Calculations on a 2D sheet of Ga₄TeSeS₂ with GLLB-SC yield a conduction-band effective mass of 0.24 m_e. With DFT-r2SCAN, we obtain for a neutral Hg vacancy (site 2 of 3) in CdHg3Zn2Te6 (space group Pm) (24-atom cell) a calculated largest eigenvalue gap in the neighborhood of the Fermi level of 0.689 eV and a calculated E_gap (HOMO-LUMO) of 0.000 eV.